First-principles data

* LiMoOsAl [F4̄3m], +1.2% isotropic strain within the (001) plane: DFT-HSE06 theoretical energy gap 0.00 eV
* TiAu₄Al₃ [P4/mmm]: DFT-HSE06 theoretical energy gap 0.00 eV
* Hf₃MoN [Pm3̄m]: DFT-HSE06 theoretical energy gap 0.00 eV
* Sr2TiSnO6 [C2/m]: DFT-HSE06 theoretical energy gap 4.69 eV
* WS₃ [Imma]: HISS theoretical energy gap 0.00 eV
* Sc₄Sb₂AsTe [Cmmm]: DFT-HSE06 theoretical energy gap 0.00 eV
* Al5P3Sb2 [R3m]: DFT-HSE06 theoretical energy gap 0.79 eV
* GdTlS2 [R-3m]: PBEsol+U+SOC theoretical energy gap 1.15 eV
* VAl [Cm]: PBEsol+DMFT theoretical energy gap 0.00 eV
* Hg2Mg3S4Se [R3m]: TPSSh theoretical energy gap 0.95 eV
* NbCuNi₆ [Cmmm], -1% isotropic strain within the (001) plane: HSE12 theoretical energy gap 0.00 eV
* CuAl2-type Zr₂Ni, uniaxially strained by +2.25% along [110], zero transverse strain: AM05 theoretical energy gap 0.00 eV [experimental value: unstrained Zr2Ni (I4/mcm): band gap 0 eV (a metal, no gap)]